Simulation summary

Formula	Space group	Method	Result
Hf2Ni2Pd	P4/mbm, No. 127	DFT-r2SCAN	N_5d(EF) of Hf in states/(eV·Hf atom) 0.81; N_3d(EF) of Ni in states/(eV·Ni atom) 0.32; N_4d(EF) of Pd in states/(eV·Pd atom) 0.12
Ti4AuGeN2	P-6m2, No. 187	DFT-r2SCAN	N_3d(EF) of Ti in states/(eV·Ti atom) 0.66; N_5d(EF) of Au in states/(eV·Au atom) 0.17; N_4s(EF) of Ge in states/(eV·Ge atom) 0.015; N_4p(EF) of Ge in states/(eV·Ge atom) 0.18; N_2p(EF) of N in states/(eV·N atom) 0.046
MoCr5Rh6	P2/m, No. 10	DFT-r2SCAN	N_4d(EF) of Mo in states/(eV·Mo atom) 1.02; N_3d(EF) of Cr in states/(eV·Cr atom) 0.80; N_4d(EF) of Rh in states/(eV·Rh atom) 0.55
Dy2Co3Si5	C2/c, No. 15	DFT-r2SCAN	N_5d(EF) of Dy in states/(eV·Dy atom) 0.31; N_3d(EF) of Co in states/(eV·Co atom) 0.53; N_3p(EF) of Si in states/(eV·Si atom) 0.14